First-principles data

Crystal, Space group, Case, Theory, Remark, Result
"Mo(110) (bare) versus SiOCH, represented by methylated amorphous SiO₂ with 2.8 Si–CH₃ and 1.4 OH per nm²", -, "initial uptake of bis(ethylcyclopentadienyl)ruthenium after the inhibitor (dimethylamino)trimethylsilane (100 Pa; a layer with a one-molecule gap in each cell wherever it stays, which leaves SiOCH with none), precursor partial pressure 10 Pa", transition-state theory on optB88-vdW//r2SCAN+rVV10 (no better than guessing on published processes), "r2SCAN+rVV10 missed its lab check on sticking probabilities; first steps on ideal surfaces, not a film's selectivity; one patch of a glass that a learned potential made; the limits are for a further step that takes 1 s or no time; the slab may have a lower form; this approach missed its lab check on selectivity; uptake on Mo(110) may be too high; uptake on SiOCH may be too high", "lower bound on the base-10 logarithm of the uptake rate on Mo(110) relative to SiOCH at 150 °C 14.4; upper bound on log10 of the uptake-rate ratio, Mo(110) to SiOCH, at 150 °C 18.1"
amorphous InGaZnO4 (cooled at 3 K/ps), -, "O atom (bonded to 2 In and 2 Ga; 3.29 Å from the defect) at an O vacancy (charge 0; the missing O was bonded to 1 In, 1 Ga and 1 Zn; nearest metals Ga at 1.5 Å, Zn at 1.8 Å, In at 1.8 Å, In at 3.4 Å and Zn at 3.4 Å)", DFT-r2SCAN, "such values missed their lab check; a learned potential made the glass; the sign means little, as η is near 1", ¹⁷O quadrupolar coupling constant C_Q -2.74 MHz; EFG asymmetry parameter η 0.94
non-crystalline In–Ga–Zn oxide with [In]:[Ga]:[Zn] = 2:1:1, -, "Ga atom (bonded to 4 O; 2.62 Å from the defect) at interstitial H (charge -1; as a hydroxyl; nearest metals Ga at 2.5 Å, Ga at 2.6 Å, In at 2.7 Å, In at 2.7 Å and In at 2.8 Å)", DFT-r2SCAN, "not checked against measurements; a learned potential made the glass; metals trap two of the electrons, and in HSE06 such forms are almost never as stable as charge +1; includes a lasting rearrangement of the glass; without the cell's charged background, about 0.2 eV higher per unit of positive charge; with the core hole its sign may differ", initial-state ΔBE(Ga 1s) vs. the Ga mean in the defect-free film -0.02 eV; defect-induced initial-state shift in the Ga 1s binding energy of the same atom 0.09 eV
reaction Ru(CH2CHCHCH2)(PhEt)* → Ru(CH2CHCHCH)(PhEt)* + H* on Ru(0001) precovered with 7.5 NH per nm², -, "1.59 nm² cell, PhEt: ethylbenzene", rev-vdW-DF2, -, "length of the breaking C-H bond in the transition state 1.53 Å; absolute value of the transition-state imaginary frequency, frozen slab 916 cm^-1; net Bader charge of the adsorbate at the transition state -0.49 e; ZPE difference between transition state and initial state -0.19 eV"
α-cristobalite SiO2(101) with 4.9 NH2 per nm², -, "reaction N-H* + AlMe2(OiPr) → N-AlMe(OiPr)* + CH4 (first ligand exchange), 1.63 nm² cell", transition-state theory on ωB97M-V//r2SCAN+rVV10 with a CCSD(T) cluster correction, "r2SCAN+rVV10 missed its lab check on barriers; the surface is metastable, as it has a lower form", "base-10 logarithm of the rate constant (s⁻¹) at 100 °C, with the adsorbed state as the initial state -6.9; base-10 logarithm of the rate constant (s⁻¹) at 200 °C, with the adsorbed state as the initial state -2.9; base-10 logarithm of the rate constant (s⁻¹) at 300 °C, with the adsorbed state as the initial state -0.3; base-10 logarithm of the rate constant (s⁻¹) at 400 °C, with the adsorbed state as the initial state 1.5"
gaseous NbF5(AsH3), -, name: (arsine)pentafluoroniobium, ωB97X-D3(BJ), -, shortest central atom–ligand distance d(Nb–F) 1.839 Å; max. central atom-ligand distance d(Nb-F) 1.873 Å; distance between Nb and As 2.830 Å; smallest ∠(As–Nb–F) 79 degrees; largest ∠As–Nb–F 179 degrees; smallest fluorine–niobium–fluorine angle 88 degrees
wurtzite AlN with Zn on 4.17% of the cation sites and Sn on 4.17% of the cation sites, -, "stress-free, one quasi-random Al44Zn2Sn2N48 cell", r2SCAN+rVV10, this method missed its lab check, ε_xx^∞ (x ⊥ c) 4.36; high-frequency dielectric constant parallel to the c axis 4.56
a 2-atom Ni cluster on bare GaN(10-10), -, "lowest form found, unreacted with the surface", r2SCAN+rVV10, this method missed its lab check, "cluster binding energy per atom vs. separated adatoms on the surface (positive = bound) 0.68 eV; energy cost of splitting off one atom as an isolated adatom 1.35 eV; formation energy per atom with respect to bulk metal 1.39 eV; average binding energy per atom of the supported cluster, free-atom reference (positive = bound) 3.46 eV"
individual Ir atom on the (211) surface of Mo, -, -, r2SCAN+rVV10, the program warned about an electronic state; the slab's magnetism may be an artefact, "distance to the closest Mo atom at the transition state for the easiest surface hop 2.48 Å; Δz from the clean surface's topmost atom, at the saddle point of the hop with the lowest activation energy 1.21 Å; QTAIM (Bader) charge at the saddle point of the lowest-barrier hop -0.93 e; size of the adatom's Hirshfeld spin moment at the activated state of the easiest hop 0.03 μ_B"
O_ad on NbSi₂(10-12) (Si termination), -, "weakest-bound of 5 O_ads per cell (4.9 nm⁻²), lowest-energy site, the rest coadsorbed", rev-vdW-DF2, -, "max. host atom displacement (combined effect of all O in the cell) 0.99 Å; host deformation energy E_def (per cell, all O atoms combined) 2.24 eV"
Pt(111) without adsorbates, -, "one impact of a neutral 6.8 eV Xe atom, projectile launched 30° from the normal, aimed to miss one top-layer platinum atom by 1.18 Å and another by 1.58 Å, 0 K substrate, taken when the projectile feels the strongest force", PBEsol on r2SCAN geometries, "not checked against measurements; one trajectory, not a mean", potential energy referenced to the undisturbed surface and a distant projectile 2.92 eV
CHC-covered Si/Ti-terminated C54-TiSi₂(131) (a < b < c setting), -, lateral cell area: 1.11 nm², r2SCAN+rVV10//rev-vdW-DF2, not checked against measurements; the surface itself rearranges, mean energy of formation per adsorbate from CH₄(g) and H₂(g) at 6.3 per nm² 3.33 eV; mean energy of formation per adsorbate from CH₄(g) and H₂(g) at 8.1 per nm² 3.61 eV; mean energy of formation per adsorbate from CH₄(g) and H₂(g) at 9.0 per nm² 3.75 eV
hydrogen-terminated silicon (110) with one Si-H bond per top-layer atom, -, "etch step (*Si)(*SiH)2Si(OH) + H2O(g) + H2O(g) → (*Si)(*SiH)Si(OH)2 + *SiH2 + H2O(g) (H2O breaking the Si-Si chain bond, with a second H2O as the proton's relay), 1.25 nm² slab model", RPBE//r2SCAN+rVV10, r2SCAN+rVV10 missed its lab check on barriers; a lower path may exist, forward barrier from the adsorbed state 2.82 eV; energy of the transition state with respect to the infinitely separated reactants 2.47 eV; E(TS) − E(adsorbed products) 1.63 eV
"P42/nmc tetragonal Hf₀.₅Zr₀.₅O₂, Zn on 9.38% of cation sites, compensating O vacancies on 4.69% of O sites", -, "fully relaxed, single Zr₁₅Hf₁₄Zn₃O₆₁ SQS", DFT-PBEsol, "not checked against measurements; the tetragonal cell is distorted, and is tetragonal only on average", mean electronic dielectric constant 5.21
SiH₃CH₂CHCH₂ adsorbed at the (011) face of PtSi with Si termination (axis convention b < a < c), -, -, detailed balance with unit sticking on rev-vdW-DF2, this method missed its lab check on binding energies, log10 of the thermal desorption rate constant k_des in s⁻¹ at 200 °C 0.9; log10 of the thermal desorption rate constant k_des in s⁻¹ at 300 °C 3.9; log10 of the thermal desorption rate constant k_des in s⁻¹ at 400 °C 6.0
beta-gallium oxide, C2/m, "point defect N_O, -1 charge state, on the oxygen site with 4 gallium neighbors between 1.87 and 2.07 Å", DFT-r2SCAN, "such values missed their lab check, which had only other elements", "initial-state Ga 2p BE shift vs. pristine bulk (one atom, 1.8 Å from defect center) -0.75 eV; initial-state Ga 2p BE shift vs. pristine bulk (one atom, 1.9 Å from defect center) -0.66 eV; mean initial-state Ga 2p binding energy shift of 2 atoms at 2.0 Å from the defect centre, relative to the pristine crystal -0.71 eV"
O at the Σ9 (114)[1-10] symmetric tilt grain boundary in fcc Rh, -, one solute atom per 1.23 nm², DFT-PBEsol, only its sign in r2SCAN was checked against measurements; the fracture surfaces are metastable, "Rice-Wang strengthening energy per solute atom (positive = strengthening, negative = embrittling), solute in its most stable site on either fracture surface -2.34 eV"
"initially bare rutile TiO2(110), after replacing 2.6 O per nm² by 2 F each", -, 1.15 nm² cell, r2SCAN+rVV10, sensitive to the slab's thickness, E_HOMO of the slab's top half (vs. vacuum level) -8.57 eV; E_LUMO − E_vac for the upper half of the slab -5.96 eV
GePdTi, P-62m, r2SCAN-relaxed structure, r2SCAN+SOC, -, "resistivity–mean free path product for transport along a, constant-λ approximation 67.0 ×10⁻¹⁶ Ω m²; ρ₀λ product along c (constant mean free path approximation) 40.3 ×10⁻¹⁶ Ω m²; ρ·λ (constant-MFP model, with ρ taken as 3/Tr σ) 54.9 ×10⁻¹⁶ Ω m²"
dissociation of NbO₂Cl into NbO₂ and Cl in the gas phase, -, -, B2GP-PLYP-D3(BJ)//ωB97X-D3(BJ), not checked against measurements, bond cleavage energy at 0 K 4.68 eV
Si3N4, P63/m, "cleavage on the (11-20) plane, β-Si3N4-type structure, a cut that shares one atomic plane's atoms between the two sides, with N outermost on both sides", DFT-r2SCAN, "this cut was chosen for its relaxed work, and a flat one may break fewer bonds; on a k-mesh that may miss the band edges", calculated bandgap at a rigid opening displacement of 0.15 Å 4.90 eV; calculated bandgap at a rigid opening displacement of 0.3 Å 4.55 eV; calculated bandgap at a rigid opening displacement of 0.45 Å 3.88 eV; calculated bandgap at a rigid opening displacement of 0.6 Å 3.11 eV; calculated bandgap at a rigid opening displacement of 0.8 Å 2.13 eV; calculated bandgap at a rigid opening displacement of 1.05 Å 1.11 eV
fluorine incorporated at one Si lattice site 1.9 Å beneath the TaSi₂(10-12) surface (Si-terminated), -, F moves off-site on relaxation, BEEF-vdW on rescaled rev-vdW-DF2 geometries, the same calculation in rev-vdW-DF2 missed its lab check on pure metals, "substitutional formation energy E_f (μ_F from gaseous HF minus 1/2 H₂, μ_Si from bulk solid Si) 1.65 eV; E_seg (vs. equivalent site 4.2 Å deep, negative when this site is preferred) -1.53 eV"
amorphous Al₂O₃ with 7.2 OH/nm², -, "reaction O-H* + PH2(tBu) → O-PH2* + isobutane (PH2(tBu) = (tert-butyl)phosphine), slab cell with a surface area of 1.11 nm²", ωB97M-V//r2SCAN+rVV10, r2SCAN+rVV10 missed its lab check on barriers; one patch of a glass that a learned potential made; other bonds change too; the slab has a lower form, activation energy E_a referenced to the adsorbed state 3.04 eV; energy of the transition state with respect to the separated reactants 2.09 eV
reaction La(SiH₃)Cl₂(g) + e⁻ → La(SiH₃)Cl⁻(g) + Cl(g), -, -, PBE0-D3(BJ)//ωB97X-D3(BJ), not checked against measurements, thermochemical threshold E_th(0 K) 3.93 eV